Calculated properties

According to BLYP, TiFeP (P-62m) has an electronic density of states near the Fermi level (within about 0.4 eV) of 0.750 states/eV per atom.

According to rSCAN, a neutral Sb-on-Au antisite defect in tetragonal La2AuSb4 (P-4m2) (28-atom supercell) has an electronic density of states near the Fermi level (within about 0.4 eV) of 0.375 states/eV per atom.

According to r2SCAN+D3(BJ)-ATM, a neutral Ca-on-Y antisite defect in tetragonal SrCa2YPt (P4/mmm) (30-atom supercell) has an electronic density of states near the Fermi level (within about 0.4 eV) of 0.750 states/eV per atom.

According to HSE06, La4Pt2AuPb (Pmm2) has an electronic density of states near the Fermi level (within about 0.4 eV) of 0.624 states/eV per atom.

According to r2SCAN, rhombohedral Ge7Si4C3 (R3m) has an electronic density of states near the Fermi level (within about 0.4 eV) of 0.072 states/eV per atom.

At the AM05 level, a Ti-on-Hf substitution in hexagonal CaHfCu4Al2 (P-6m2) (1 out of 4) shows an electronic density of states near the Fermi level (within about 0.4 eV) of 0.460 states/eV per atom.

At the r2SCAN+rVV10 level, a neutral Ge-on-Co antisite in CoNiZnGe (F-43m) (32-atom cell) shows an electronic density of states near the Fermi level (within about 0.4 eV) of 0.345 states/eV per atom, a spin polarization around the Fermi energy of -12.44 % and a largest on-site spin moment of 1.225 μB.

At the PBEsol level, a neutral missing Mg atom (site 2 of 2) in rhombohedral Mg3Pb4S7 (R-3m) (42-atom supercell) shows an electronic density of states near the Fermi level (within about 0.4 eV) of 0.294 states/eV per atom.

According to WC, a neutral Ni vacancy (site 1 of 2) in Ni2AgCuAl6 (P3m1) (40-atom cell) has an electronic density of states near the Fermi level (within about 0.4 eV) of 0.221 states/eV per atom.

According to HSE06, tetragonal Li2Ni13Au5 (I-4) (dopants on mutually distant sites) (remark: doubtful: the run may have ended in a false, metastable or unconverged electronic or spin state) has an electronic density of states near the Fermi level (within about 0.4 eV) of 0.274 states/eV per atom, a spin polarization around the Fermi energy of -24.63 %, a total magnetization of the cell of 11.2 μB and a largest on-site spin moment of 0.967 μB.

According to HSE06, a S-on-C substitution (site 6 of 6) in triclinic ordered Ge1.5Si2.5C3 (P1) (1 out of 12) (remark: doubtful: the cell isn't fully relaxed) has an electronic density of states near the Fermi level (within about 0.4 eV) of 0.101 states/eV per atom.

According to HSE06, a neutral missing Cr atom in cubic ZnCr2Te4 (Fd-3m) (28-atom supercell) has an electronic density of states near the Fermi level (within about 0.4 eV) of 0.234 states/eV per atom, a spin polarization around the Fermi energy of 39.67 %, a total magnetization of the cell of 18.36 μB and a largest on-site spin moment of 3.418 μB.